DFT results

rhombohedral Ti$_4$ZrMo$_3$C$_4$ in R3m / PBEsol (remark: doubtful: the cell is unstable against strain in DFT) / C11: 226.1 GPa / C12: 176.1 GPa / C13: 147.7 GPa / C33: 285.5 GPa / C44: 11.83 GPa
Cd2I3Cl3 in C2, +3% biaxial strain in the (001) plane, other dimensions held / optB86b-vdW / theoretical electronic band gap: 2.27 eV
rhombohedral CsRb$_2$Au$_3$Sb$_2$ in R-3m, at the lattice parameters of CsRb$_2$Au$_3$As$_2$ / PBEsol (remark: without LO-TO splitting) / highest Γ-point phonon frequency: 204 cm⁻¹
monoclinic BeCdSe$_2$ in Cm, at 1.5 GPa / PBEsol / softest optical mode frequency at q = 0 (negative if unstable): 35.79 cm⁻¹ / average ε$_∞$: 7.028 / long-wavelength refractive index n$_∞$ averaged over polarisation directions: 2.651
rhombohedral Na$_2$HfSeO$_6$ in R-3, at the lattice parameters of Na$_2$HfTeO$_6$ / r2SCAN (remark: without LO-TO splitting) / highest Γ-point phonon frequency: 784 cm⁻¹
hexagonal Hf$_4$Al$_3$ in P6/mmm / optB88-vdW / formation energy from the elements: -0.39 eV atom⁻¹
tetragonal LaNiBi$_2$ in P4/nmm, at the lattice parameters of LaPdBi$_2$ / LDA / density of states within about 0.2 eV of the Fermi energy: 0.727 states/eV per atom
WTiRh6 in P-6m2 / MACE-MPA-0 (machine-learned potential) / C44: 86.63 GPa / ν$_H$: 0.315 / longitudinal sound speed in the polycrystalline material: 6.038 km s⁻¹ / polycrystalline transverse sound velocity: 3.136 km s⁻¹ / Debye temperature derived from elastic moduli: 430.2 K
trigonal MgBe$_5$S$_2$Te$_4$ in P3m1, -3% [0001] uniaxial strain / HSE06 / cell length a: 3.914 Å / c: 18.79 Å / density: 4.289 g/cm³ / mean NN distance: 2.286 Å / shortest Te–neighbor distance in the first coordination shell: 2.369 Å / maximum first-shell bond length around tellurium: 2.625 Å
cubic CaMgAl$_4$ in F-43m / revTPSS / volume per atom: 19.9 Å³/atom
rhombohedral AlGeSb in R-3m / LDA / density of states within about 0.2 eV of the Fermi energy: 0.113 states/eV per atom
monoclinic ordered SrCaMgAs$_{0.5}$P$_{1.5}$ in Cm, +0.75% shear deformation between [001] and [010] / r2SCAN / total energy per atom referenced to zero strain: 0.179 meV per atom / shear stress: 0.302 GPa